formula; symmetry; system; method; result
HfTi4N4; I4/m; (001) face; r2SCAN; work function 2.80 eV
HfSn2O4; P42/mbc; -; r2SCAN+rVV10; net moment 0.00 μB per atom
Sc2RhIn; Fm-3m; spin-orbit: if heavy; linear response in r2SCAN; electron-phonon coupling λ in r2SCAN, with any correction for spin-orbit coupling 0.84
ZnSiAsP; I212121; (013) surface; r2SCAN+rVV10; surface energy 1.08 J/m²